Within MACE-MPA-0 (machine-learned potential), LiLa5Si4 [Amm2] (remark: doubtful: the cell and its end members may not have kept one structure) is found to have a ΔH_mix relative to La3Si2 (P4/mbm) and Li3Si2 (P4/mbm) of 27.72 meV atom⁻¹.
Within PBEsol, La3Li3Si4 [Amm2] (remark: doubtful: the cell and its end members may not have kept one structure) is found to have a ΔH_mix relative to La3Si2 (P4/mbm) and Li3Si2 (P4/mbm) of 166.2 meV atom⁻¹.